Within PBE, Ga_In^× (site 2 of 4) in indium aluminum gallium selenide (In4Al3GaSe12) (R3) (40-atom supercell, referenced to the pure elements) is found to have a formation energy of 0.2 eV.

Within PBEsol, H_i^× in normal spinel magnesium orthostannate (28-atom supercell, referenced to the pure elements) is found to have a formation energy of 1.1 eV.

Within PBE+D3(BJ), H_i^× in ordered LiCl0.5Br0.5 (P4/mmm) (32-atom supercell, referenced to the pure elements) (remark: doubtful: it includes the strain energy of another functional's geometry) is found to have a formation energy of 2.4 eV.

A neutral Te vacancy (site 3 of 5) in MgZn4Te5 (Cm) (30-atom cell, from the pure elements) was studied in PBE+D4 (remark: doubtful: it includes the strain energy of another functional's geometry), where its formation energy equals 2.8 eV.

Within MACE-MPA-0+D3(BJ) (machine-learned potential), v_In^× in yttrium indium nitride (Y2InN3) (Immm) (30-atom supercell, referenced to the pure elements) is found to have a formation energy of 3.4 eV.

Si_C^× (site 3 of 3) in Ge2SiC3 (Cm) (36-atom supercell, referenced to the pure elements) was studied in r2SCAN, where its formation energy equals 0.8 eV.

A neutral Al-on-Ga antisite in GaAlPSb (Cm) (under -1.5% of biaxial strain in the (10-10) plane (on the ordered crystal's own axes), 36-atom cell, from the pure elements) was studied in r2SCAN, where its formation energy equals -0.1 eV.

Within PBE+D3(BJ), Zr_i^× in ordered Zr0.5Ti0.5S2 (P-3m1) (24-atom supercell at +1% equibiaxial strain parallel to (0001), pure elements as reservoirs) is found to have a formation energy of -3.1 eV.

A neutral Mo vacancy (next to 6 Se) in WMoSe2Te2 (P3m1) (36-atom cell, from the pure elements) was studied in PBEsol (remark: doubtful: it includes the strain energy of another functional's geometry), where its formation energy equals 5.0 eV.

Within r2SCAN, v_Ba^× (6-fold site) in barium manganate(V) (R-3m) (26-atom supercell, referenced to the pure elements) (remark: doubtful: two programs disagree under PBEsol) is found to have a formation energy of 8.4 eV.

Within PBEsol, a neutral Au interstitial in AuIn2 (Fm-3m) (24-atom cell, In-rich) is found to have a formation energy of 1.5 eV.

A neutral Pb vacancy in galena (PbS) (Fm-3m) (32-atom cell, Pb-rich) was studied in SevenNet-l3i5 (machine-learned potential), where its formation energy equals 1.7 eV.

B_As^× (site 4 of 5) in Ga3B2As5 (Cm) (30-atom supercell, referenced to the pure elements) was studied in LDA (remark: doubtful: it includes the strain energy of another functional's geometry), where its formation energy equals 3.4 eV.

Within SevenNet-l3i5 (machine-learned potential), a neutral Zr vacancy in ZrCo2 (Fd-3m) (24-atom cell, Zr-rich) is found to have a formation energy of 1.7 eV.

Within r2SCAN, a neutral Al vacancy (site 3 of 4) in InAl4Sb5 (P1) (30-atom cell, from the pure elements) (remark: doubtful: it includes the strain energy of another functional's geometry) is found to have a formation energy of 2.8 eV.

V_Pb^× in lead titanium tantalum oxide (Pb2TiTaO6) (P4/mmm) (30-atom supercell, referenced to the pure elements) was studied in SevenNet-l3i5 (machine-learned potential), where its formation energy equals -1.8 eV.

Within r2SCAN, F_i^× in graphite (carbon) (P6_3/mmc) (36-atom supercell, referenced to the pure elements) (remark: doubtful: it includes the strain energy of another functional's geometry) is found to have a formation energy of 0.5 eV.

V_K^× in K-Bi compound KBi2 (Fd-3m) (24-atom cell, Bi-rich growth conditions) was studied in revPBE (remark: doubtful: the k-mesh, or the interpolation on it, may be too coarse), where its formation energy equals 0.6 eV.

Nb_V^× in niobium vanadium nitride (NbVN2) (Pmma) (32-atom supercell, referenced to the pure elements) was studied in PBE, where its formation energy equals -0.2 eV.

Within modified Tersoff (force field), v_Si^× in lonsdaleite silicon (48-atom supercell, referenced to the pure elements) is found to have a formation energy of 2.8 eV. Measurements on Si (Fd-3m) find a vacancy formation energy of 3.6 eV (error 0.5 eV).

Within PET-OMAD-S (machine-learned potential), N_i^× in ordered Hf0.4Zr0.6N (C2/m) (30-atom supercell, referenced to the pure elements) is found to have a formation energy of 3.2 eV.

V_C^× (site 1 of 4) in TiSi3C4 (R3m) (32-atom supercell, referenced to the pure elements) was studied in PBE (remark: doubtful: it includes the strain energy of another functional's geometry), where its formation energy equals 2.1 eV.

Within SevenNet-l3i5 (machine-learned potential), a neutral Ti vacancy in GeTiO4 (F-43m) (24-atom cell, from the pure elements) is found to have a formation energy of 16.2 eV.

Within LDA, a neutral O vacancy (next to 2 Ti) in Pb2TiSnO6 (Amm2) (30-atom cell, from the pure elements) is found to have a formation energy of 4.9 eV.

Within PBEsol, v_Cd^× (next to 9 Cd and 3 Sn) in Cd-Sn compound Cd5Sn (R32) (24-atom cell, Sn-rich growth conditions) is found to have a formation energy of 0.1 eV.

Within BLYP, a neutral Ru vacancy (next to 4 Nb and 8 Ru) in TaNbRu6 (P4/mmm) (32-atom cell, from the pure elements) (remark: doubtful: it includes the strain energy of another functional's geometry) is found to have a formation energy of 1.0 eV.

V_Ni^× in cobalt nickel silicide (CoNiSi4) (Fddd) (24-atom supercell, referenced to the pure elements) was studied in PBE, where its formation energy equals 2.5 eV.

Within PBE+D3(BJ), v_As^× (site 1 of 5) in Ga4In2As5Sb (P3m1) (36-atom supercell, referenced to the pure elements) (remark: doubtful: it includes the strain energy of another functional's geometry) is found to have a formation energy of 3.0 eV.

A neutral Ti-on-Al antisite (site 2 of 4) in Ti3Al5 (Pmmm) (32-atom cell, Ti-rich) was studied in PBEsol, where its formation energy equals 0.2 eV.

Within PET-OMAD-S (machine-learned potential), a neutral Li interstitial in Ge11Si (P1) (36-atom cell, Si-rich) is found to have a formation energy of -0.2 eV.

V_Al^× (site 4 of 4) in Ti-W-Al compound Ti2WAl9 (P4/mmm) (24-atom supercell, referenced to the pure elements) was studied in r2SCAN (remark: doubtful: it includes the strain energy of another functional's geometry), where its formation energy equals 1.5 eV.

Within MACE-MPA-0 (machine-learned potential), v_Mg^× in thortveitite-type magnesium diphosphate (33-atom supercell, referenced to the pure elements) is found to have a formation energy of 8.5 eV.